Calculated properties

Q: What does r2SCAN+rVV10 give for Cs2Ag2HfTe4 (C222)?
A: The E(VB) − E(VB−1) is 0.40 eV.

Q: What does r2SCAN give for Pt6TiSc5 (Immm)?
A: The CIE L* is 77, the CIE 1976 a* coordinate is 0.00, the CIELAB b* is 37 and the chroma C* is 37.